First-principles data

tetragonal CrCsH$_{3}$ (I4/mcm, #140) / r2SCAN+rVV10 (remark: or more) / largest principal effective mass of holes 50 m_0
tetragonal Mn$_{2}$RbPSe (I4mm, #107) / r2SCAN+rVV10 / m*$_{DOS}$,e 2.25 m_0 / smallest principal value of the conduction-band effective mass tensor 1.46 m_0 / electron effective mass in the heaviest direction 1.47 m_0 / splitting between the lowest and next conduction bands at the conduction band minimum 0.30 eV / m*$_{DOS}$,h 2.11 m_0 / minimum eigenvalue of the hole effective-mass tensor 0.33 m_0
monoclinic AlGaGeO$_{5}$ (Cc, #9) / HSE06 hybrid DFT / theoretical smallest direct band-gap energy E$_{g}$,dir 5.28 eV
monoclinic AuGeSb$_{2}$Se$_{5}$ (P2/m, #10) / derived from perturbation theory for the dielectric response (r2SCAN) / largest principal refractive index 5.48 / mean Born effective charge Z* of germanium 5.14 e
SmMo2Si2C (P4/mmm) / r2SCAN meta-GGA / average volume per atom 15.8 Å³/atom
tetragonal silver tetrathiotungstate (I$\bar{4}$2m, #121) / HSE06 hybrid DFT / theoretical E$_{gap}$ 2.06 eV
tetragonal SnBaNa$_{2}$S$_{4}$ (I$\bar{4}$2m, #121) / HSE06 hybrid DFT / theoretical E$_{gap}$ 3.65 eV [expt.: SnBaNa2S4 (tetragonal, I-42d): band gap = 3.27 eV (single crystal)]
rhombohedral dipotassium magnesium dicarbonate (R$\bar{3}$m, #166) / HSE06 hybrid DFT / average volume per atom 12.3 Å³/atom
cubic BaKSb (F$\bar{4}$3m, #216) / r2SCAN meta-GGA / electronic contribution to the dielectric constant 5.52 / frequency of the softest optical mode at the Brillouin-zone center 93 cm-1 / top of the phonon spectrum at Γ with the LO–TO correction applied 137 cm-1
tetragonal AlAg$_{2}$BS$_{4}$ (I$\bar{4}$2m, #121) / r2SCAN meta-GGA / ρ 4.24 g/cm3 / energy above the lowest-energy combination of other phases 95 meV per atom / cohesive energy E$_{c}$ 3.96 eV atom⁻¹
rhombohedral PbCa$_{6}$SBr$_{6}$Cl$_{6}$ (R$\bar{3}$, #148), temperature: 200 / Boltzmann equation in r2SCAN / r2SCAN BTE lattice thermal conductivity at 200 K, averaged over x, y and z 1.17 W/(m·K)
hexagonal Mo$_{3}$K$_{2}$As$_{3}$ (P$\bar{6}$m2, #187) / PBEsol, at 300 K with vibrations / atomic volume at 300 K with phonon contributions (PBEsol) 24.71 Å³/atom
orthorhombic GaNH$_{2}$F$_{2}$ (Cmcm, #63) / r2SCAN+rVV10 / magnetic moment per atom 0.00 Bohr magnetons per atom
trigonal SnMgGeTe$_{3}$ (P3m1, #156) / HSE06 hybrid DFT / theoretical E$_{gap}$ 0.30 eV
monoclinic Hg$_{3}$Bi$_{2}$Se$_{2}$Cl$_{8}$ (C2/m, #12) / r2SCAN meta-GGA / ΔH$_{f}$ -0.90 eV atom⁻¹
La3As2Te (P-3m1) / r2SCAN meta-GGA / ΔH$_{f}$ -1.90 eV atom⁻¹
β-HgS (F-43m) / r2SCAN meta-GGA / ρ 7.42 g/cm3 / cohesive energy E$_{c}$ 1.92 eV atom⁻¹ / density of states at the Fermi level 0.004 per eV per atom [expt.: density = 7.73 g/cm³ (cubic, black, 293 K), cohesive energy = 95 kcal/mol (four-coordinate structure)]
PdCu4Ga2 (R-3m) / DFT (PBEsol) / magnetic moment per atom 0.00 Bohr magnetons per atom
zincblende cadmium monosulfide (F$\bar{4}$3m, #216) / HSE06 hybrid DFT / theoretical E$_{gap}$ 2.10 eV [expt.: band gap = 2.42 eV (sphalerite, 298 K)]
tetragonal Ni$_{4}$Ho$_{3}$CaB$_{16}$ (P4/nmm, #129) / r2SCAN meta-GGA / average volume per atom 9.9 Å³/atom
hexagonal PdLaP (P6$_{3}$/mmc, #194) / r2SCAN+rVV10 / average volume per atom 20.9 Å³/atom
monoclinic sodium aluminum hexafluoride (P2$_{1}$/c, #14) / r2SCAN+rVV10 / ρ 3.08 g/cm3 / energy above the lowest-energy combination of other phases -34 meV per atom / cohesive energy E$_{c}$ 4.68 eV atom⁻¹ [expt.: density = 2.9 g/cm³ (monoclinic, 293 K)]
tetragonal sodium bismuth tetrafluoride (P4/mmm, #123) / r2SCAN meta-GGA / theoretical smallest direct band-gap energy E$_{g}$,dir 5.44 eV
LuAsO4 (I41/amd) / HSE06 hybrid DFT / theoretical smallest direct band-gap energy E$_{g}$,dir 6.03 eV / ρ 6.86 g/cm3